{"formula": "Cu5AgSi", "sg": "P4/mmm", "xc": "HSE06", "atomic volume [Å3/atom]": 13.8}
{"formula": "Al4P3Sb", "sg": "I-42m", "xc": "N12", "atomic volume [Å3/atom]": 21.6}
{"formula": "YAgSSe", "sg": "Cmm2", "case": "+1.5% uniaxial strain along [010]", "xc": "WC", "calculated direct band gap [eV]": 0.806}
{"formula": "CaZnSi2", "sg": "R-3m", "xc": "HSE06", "calculated band gap Eg [eV]": 0.00}
{"formula": "Ti4CuC2Sb", "sg": "P-6m2", "xc": "vdW-DF2", "average DOS within approximately ±0.2 eV of the Fermi level [states/eV per atom]": 0.920}
{"formula": "LaRuCoB2", "sg": "I-4m2", "xc": "r2SCAN+rVV10", "average DOS within approximately ±0.2 eV of the Fermi level [states/eV per atom]": 0.283}
{"formula": "GeSe2", "sg": "I-42d", "xc": "LDA", "calculated direct band gap [eV]": 1.621, "experiment": "GeSe2 (P21/c): band gap = 2.5 eV (crystalline)"}
{"formula": "Ca4PCl5", "sg": "C2/m", "case": "+1% uniaxial strain along [100]", "xc": "LDA", "calculated direct band gap [eV]": 1.803}
{"formula": "Al3Ga2Sb2As3", "sg": "Cm", "case": "+1% biaxial strain in the (001) plane", "xc": "HSE06", "atomic volume [Å3/atom]": 25.6}
{"formula": "ZnHgSe2", "sg": "P3m1", "xc": "SevenNet-l3i5 (machine-learned potential)", "remark": "without LO-TO splitting", "top zone-centre optical mode [cm⁻¹]": 194}
{"formula": "Co3Cd2B2", "sg": "Cmmm", "xc": "PET-OMat-S (machine-learned potential)", "ΔEf [eV atom⁻¹]": 0.02}
{"formula": "Na2ThAs2", "sg": "P-3m1", "case": "+2.4% biaxial strain in the (11-20) plane, other dimensions held", "xc": "LC-ωPBE", "calculated band gap Eg [eV]": 5.94}
{"formula": "CaZnSn", "sg": "P4/nmm", "xc": "PET-OMAD-S (machine-learned potential)", "elastic constant C44 [GPa]": 22.48, "VRH Poisson's ratio": 0.279, "polycrystalline longitudinal elastic wave velocity vl [km/s]": 3.900, "polycrystalline shear wave velocity [km/s]": 2.160, "Debye temperature (elastic) [K]": 249.3}
{"formula": "CaAuLi", "sg": "Imm2", "case": "at 1.5 GPa", "xc": "PBEsol", "atomic volume [Å3/atom]": 20.6}
{"formula": "LiBr2", "sg": "P-1", "xc": "PBEsol", "calculated band gap Eg [eV]": 1.86}
{"formula": "V5Cr3", "sg": "R32", "xc": "PBEsol", "ΔEf [eV atom⁻¹]": 0.05}